formula	space group	system	theory	remark	result
RbMgCrF$_6$	#149	-	mBEEF	-	maximum local spin moment 2.905 μB
cobalt (10$\bar{1}$0) surface	#191	11.2 Å film	hybrid DFT (HSE06)	doubtful: the cells may be in different spin or electronic states, so their differences needn't come from the stated change	density of states within about 0.2 eV of the Fermi energy 0.214 states/eV per atom; electron spin polarization in an energy window around E$_F$ -2.45 %
ZrCu$_3$	#12	neutral Cu$_\text{Zr}$ center (16-fold site), 36-atom cell, Cu-rich	DFT (PBEsol)	-	formation enthalpy 0.0 eV
Cd$_3$AsI$_3$	#6	-	hybrid DFT (HSE06)	-	theoretical width of the largest electronic gap close to E$_F$ 1.789 eV; theoretical HOMO-LUMO energy gap ΔE$_{HL}$ 1.789 eV
stannite Cu2HgGeS4	I-42m	Te substituting for Ge, 1 in 4	hybrid DFT (HSE06)	-	substitution energy 3.0 eV
MgGaAlSe3Te	P1	-	MVS	-	theoretical width of the largest electronic gap close to E$_F$ 2.971 eV; theoretical HOMO-LUMO energy gap ΔE$_{HL}$ 2.971 eV
FrAt	Pm-3m	I substituting for At, 1 in 16	LAK	doubtful: it includes the strain energy of another functional's geometry	substitution energy -0.2 eV
AgGa$_7$	#225	neutral V$_\text{Ag}$ center, 32-atom cell, Ga-rich	DFT (PBEsol)	doubtful	formation enthalpy 0.3 eV
USbS	P4/nmm	-	PBEsol+SOC	-	density of states within about 0.2 eV of the Fermi energy 1.349 states/eV per atom; maximum local spin moment 1.879 μB; largest absolute orbital contribution to an atom's magnetic moment 2.350 μB
Zr2IrP	P21/m	(001) surface, 21.2 Å film	DFT (PBEsol)	-	density of states within about 0.2 eV of the Fermi energy 0.737 states/eV per atom
ordered PbSn$_2$Se$_{2.5}$Te$_{0.5}$	#156	-	hybrid DFT (HSE06)	-	theoretical width of the largest electronic gap close to E$_F$ 0.401 eV; theoretical HOMO-LUMO energy gap ΔE$_{HL}$ 0.401 eV
Tl2MnSiSe4	I-42m	-	DFT (r2SCAN)	not the ground state	a-axis lattice constant 8.114 angstrom; unit cell dimension c 6.516 angstrom
AlB2-type manganese diboride	-	Li$_\text{Mn}$ center, 1 in 8	DFT (r2SCAN)	not the ground state	a-axis lattice constant 2.970 angstrom; unit cell dimension c 2.980 angstrom; average distance from the impurity site to the 12 nearest atoms 2.253 angstrom; volume change per atom -4.312 %
fluorite-type PtSn$_2$	#225	Ta$_\text{Pt}$ center, 1 in 8	DFT-LDA	doubtful	substitution energy 2.7 eV
LaNi$_2$Ag$_3$	#191	Al$_\text{Ni}$ center, 1 in 12	DFT (r2SCAN)	-	substitution energy -0.8 eV
V$_2$Rh$_3$ (010) surface	#71	7.1 Å film	DFT (r2SCAN)	doubtful: it includes the strain energy of another functional's geometry	specific surface energy 2.9 J/m^2
PdAu2Zn6	C2/m	(100) surface, 16.7 Å film	r2SCAN+SOC	-	density of states within about 0.2 eV of the Fermi energy 0.277 states/eV per atom
ordered W$_{0.5}$Mo$_{0.5}$Ge (11$\bar{2}$0) surface	#187	7.9 Å film	DFT (r2SCAN)	-	average nearest-neighbor distance 2.516 angstrom; z$_{max}$ − z$_{min}$ of the slab's atomic positions 7.334 angstrom; shortest interatomic contact 2.381 angstrom
ordered PtS$_{0.2}$Se$_{1.8}$	#156	neutral V$_\text{Se}$ center (site 9 of 9), 60-atom cell, from the pure elements	DFT (r2SCAN)	doubtful: it includes the strain energy of another functional's geometry	formation enthalpy 1.8 eV
ordered Cd$_{0.8}$Hg$_{0.2}$Se (11$\bar{2}$0) surface	#160	8.6 Å film	HSEsol	-	conduction band minimum below the vacuum level 4.3 eV
RbLi2SbSe4	I-42m	neutral Sb vacancy, relative to the pure elements, supercell of 64 atoms	DFT (PBEsol)	-	formation enthalpy 2.1 eV
Ta$_2$PdAl$_3$	#194	neutral Al$_\text{Pd}$ center, 36-atom cell, from the pure elements	rMS-RPBEl	doubtful: it includes the strain energy of another functional's geometry	formation enthalpy 1.7 eV
HfNb$_2$N (100) surface	#129	9.7 Å film	DFT (r2SCAN)	-	specific surface energy 2.4 J/m^2
CaRhCoP$_2$ (100) surface	#119	5.8 Å film	optPBE-vdW	-	work function Φ 4.3 eV